DFT results

KLaHf2O6 (space group I-42m), -1.5% uniaxial strain along [001] by GGA-PBEsol → lattice constant a 5.713 Å, lattice constant c 8.198 Å, density 7.833 g/cm³, mean distance to the nearest neighbour 2.167 Å, shortest distance from K to its first shell of neighbours 2.719 Å, longest distance from K to its first shell of neighbours 3.516 Å
tantalum pentoxide (Ta2O5) (space group Cmmm), biaxial ε∥ = -2%, (100) plane by GGA-PBE → longest distance from O to its first shell of neighbours 2.194 Å, strain normal to the (100) plane 1.381 %
LaPtBi (space group F-43m), on the lattice of LuPtBi by PET-OMat-S (machine-learned potential) (remark: without LO-TO splitting) → top optical phonon 163 cm-1
W5Mo2N7 (space group P-6m2), [0001] axis strained uniaxially by -1% by GGA-PBEsol → density of states within about 0.4 eV of the Fermi level 0.515 states/eV per atom, energy relative to the unstrained cell 1.742 meV/atom, uniaxial stress, positive in tension -5.426 GPa
NbW2MoSe8 (space group Imm2), biaxial ε∥ = +1.5%, (010) plane by PBE+D3(BJ) → lattice constant a 3.366 Å, lattice constant b 25.09 Å, lattice constant c 5.834 Å, density 8.009 g/cm³, mean distance to the nearest neighbour 2.551 Å, shortest distance from Se to its first shell of neighbours 2.545 Å
L12 ScGa3 (space group Pm-3m) by GGA-PBEsol → bulk modulus 84 GPa
ScZrMnCo (space group P4mm) by GGA-PBEsol → density 6.792 g/cm³, mean distance to the nearest neighbour 2.693 Å, lattice constant a 3.131 Å, lattice constant c 6.235 Å, mean distance from the Zr site to its 8 nearest neighbours 2.684 Å
silver bifluoride (AgHF2) (space group R-3m) by HSE06@PBE → calculated smallest direct gap 3.702 eV
Ge3SeTe2 (space group C2/m) by BLYP (remark: doubtful) → mean electron mass 0.08 m_e
SiGe (space group Cm) by GGA-PBE → shear modulus (Hill average) 55.81 GPa, Young's modulus (Hill average) 133.8 GPa
Ru2Ni6GeSi3 (space group Pm) by AM05 → density of states within about 0.4 eV of the Fermi level 0.631 states/eV per atom
Ag2Pb (space group Fm-3m) by GGA-PBE → mean Fermi velocity 9.783 10⁵ m/s
CoPdNi2 (space group R3m) by EAM (force field) → lowest optical phonon at the zone centre (negative if imaginary) 75.35 cm⁻¹
HfZrTiN3 (space group C2/c) by GGA-PBEsol → energy of formation -1.88 eV/atom
δ1-molybdenum mononitride, biaxial ε∥ = -2%, (10-10) plane by SevenNet-0 (machine-learned potential) → energy relative to the unstrained cell 12.40 meV/atom, mean in-plane stress, positive in tension -9.525 GPa
Ag3In3SnSb (space group Pmm2), +2.4% uniaxial strain along [010] by GGA-PBEsol (remark: doubtful) → energy relative to the unstrained cell 2.834 meV/atom